| Crystal | Case | Theory | Remark | Result |
|---|---|---|---|---|
| carbon grain boundary diffusion in fcc rhodium at the Σ9 (221)[1-10] symmetric tilt GB | - | RPBE | the same calculation in r2SCAN missed its lab check | diffusion activation energy along [1-10], including any defect formation 0.46 eV; diffusion activation energy along [11-4], including any defect formation 1.66 eV; activation energy in the easiest direction minus the bulk value -1.08 eV; lowest grain-boundary diffusion activation energy relative to bulk, including the segregation energy -1.57 eV |
| gaseous MoF3(NH2)⁻ | quartet, anion of: amidotrifluoromolybdenum | r²SCAN-D4//ωB97X-D3(BJ) | the doublet is spin-contaminated, so the true gap may differ much | electronic energy of the doublet relative to the quartet 0.30 eV |
| a-HfO2/a-In3GaZn2O8 stack | O atom (bonded to 3 Hf at 2.12 to 2.34 Å; 3.5 Å from the defect's centre; 2.1 Å into the amorphous HfO2 from the interface) at an O vacancy (charge +2; 4.4 Å into the amorphous HfO2 from the interface) in a stack | r²SCAN ΔSCF on HSE06 geometries | atoms' shifts narrowly missed their lab check; one small model of the interface; includes a wider rearrangement of the stack; atoms move off their sites; the defect has rebonded away from its first site; includes this model's interface dipole | O 1s CLS vs. mean BE inside defect-free a-In3GaZn2O8 0.18 eV |
| reaction ZrCl3(O2CH)(g) + e⁻ → ZrCl3⁺(g) + O2CH(g) + 2e⁻ | - | PBE0-D3(BJ)//ωB97X-D3(BJ) | not checked against measurements | thermodynamic threshold (T = 0 K) 12.88 eV |